DFT results

Task: estimate the r2SCAN+rVV10 result for the (0001) facet of calcium tin telluride (Ca4SnTe5) (R-3m, No. 166).
Answer: IP 4.94 eV

Task: estimate the TASK result for AgThNSe (P4/nmm, No. 129).
Answer: calculated energy band gap 1.78 eV

Task: estimate the DFT-r2SCAN result for molybdenum technetium carbide (MoTc2C2) (P6_3/mmc, No. 194).
Answer: mean atomic volume 11.0 Å³/atom

Task: estimate the HSE06 with independent particles result for MnAl2Sb2Te (P3m1, No. 156) (wavelength: 248).
Answer: absorption coefficient α at λ = 248 nm from the HSE06 band structure 135.14 per μm and ion-clamped IPA dielectric constant computed on HSE06 bands 8.26

Q: What does DFT-PBEsol give for thorium iron silicide (ThFe2Si2) (I4/mmm, No. 139)?
A: The net spin moment is 0.00 μB/atom.

Q: What does r2SCAN+rVV10 give for indium bismuth telluride (In2BiTe) (P4/mmm, No. 123)?
A: The ΔHf is -0.21 eV/atom.

Task: estimate the DFT-r2SCAN result for hafnium sulfide (Hf3S4) (Amm2, No. 38).
Answer: calculated energy band gap 0.00 eV

Task: estimate the the Bethe-Salpeter equation (on r2SCAN's bands) result for GeNbCl5F3 (P-1).
Answer: S1 exciton binding energy (BSE) 2.528 eV, exciton singlet–triplet splitting 517.4 meV and energy spacing from the lowest singlet exciton (S1) to the first nondark one 1931 meV

Task: estimate the DFT-r2SCAN result for YSc3 (Cmcm).
Answer: density 3.42 g cm⁻³, E_compound − E_competing phases 29 meV atom⁻¹, E_coh per atom 4.02 eV/atom and electronic DOS g(EF) 0.61 per eV per atom

Q: What does r2SCANh give for zinc metatitanate (P2_1/c, No. 14)?
A: The mean atomic volume is 10.0 Å³/atom.

Q: What does DFT-r2SCAN give for Mg2Al3CrS8 (R-3m)?
A: The ΔHf is -1.36 eV/atom.

Task: estimate the DFT-r2SCAN result for Ca2MgGe2 (P4/mbm).
Answer: lowest Drude plasma frequency in any crystal direction 2.77 eV, ωp (maximum over directions) 3.12 eV, plasma energy along the a direction 2.77 eV, unscreened plasma frequency along b 2.77 eV, plasma frequency along the c axis 3.12 eV and RMS Fermi velocity vF,rms 4.29 10⁵ m/s

Q: What does DFT-r2SCAN give for cesium indium oxide (Cs2In2O3) (P2_1/c, No. 14)?
A: The B0 is 47 GPa.

Task: estimate the DFT-HSE06 result for yttrium sesquisulfide (P6_3/m, No. 176).
Answer: calculated energy band gap 2.66 eV
Experiment gives Y2S3 (monoclinic, P21/m) a band gap of 2.58 eV.

Task: estimate the phonons alone in r2SCAN, at 300 K result for Mg3B5C (P-62m, No. 189) (spin-orbit: if heavy).
Answer: electron-phonon resistivity ρe-ph at T = 300 K 3.30 μΩ-cm and r2SCAN electron mean free path at 300 K, including any spin-orbit correction 56.8 nm

Task: estimate the r2SCAN+rVV10 result for Li5Te4F (I-4, No. 82).
Answer: net spin moment 0.00 μB/atom

Task: estimate the perturbation theory (r2SCAN) result for silver scandium telluride (AgScTe2) (P6_3mc, No. 186) (temperature: 900, bands: hse06, carriers: holes, doping: 19).
Answer: high-frequency dielectric constant used as input to AMSET 10.6

Task: estimate the r2SCAN+rVV10 result for ordered InAs0.25P0.75(104) surface (I-42m, No. 121).
Answer: specific surface energy 0.80 J/m^2

Q: What does r2SCAN+rVV10 give for the (20-21) facet of Au-Bi compound Au2Bi3 (P6_3/mmc, No. 194)?
A: The E_vac − EF is 4.07 eV.

Q: What does r2SCAN+rVV10 give for SiTeS(112) surface (I2_12_12_1, No. 24)?
A: The specific surface energy is 0.61 J/m^2.

Q: What does HSE06+D3 give for GaSi2Se (P-3m1, No. 164) (temperature: 300)?
A: The κL along the highest-κL direction (BTE, HSE06, 300 K) is 30.86 W/mK, the mean lattice contribution to the thermal conductivity at 300 K with all elements monoisotopic (Boltzmann equation, HSE06) is 22.75 W/mK, the four-phonon scattering fraction for heat-carrying phonons at 300 K (BTE, HSE06) is 7.3 %, the phonon mean free path at 50% cumulative lattice thermal conductivity at 300 K (BTE, HSE06) is 88.3 nm, the BTE-calculated a-axis lattice thermal conductivity κL at T = 300 K at the HSE06 level is 30.86 W/mK and the b-axis lattice thermal conductivity at 300 K (HSE06, phonon BTE) is 30.86 W/mK.

Q: What does DFT-r2SCAN give for Pa2Fe3Co (Pmna)?
A: The calculated energy band gap is 0.00 eV.

Task: estimate the DFT-HSE06 result for HgAlSbTe (Pmm2, No. 25).
Answer: calculated minimum direct band gap 0.30 eV

Q: What does DFT-r2SCAN give for the (10-11) surface of AgScS2 (R-3m)?
A: The specific surface energy is 0.51 J/m^2.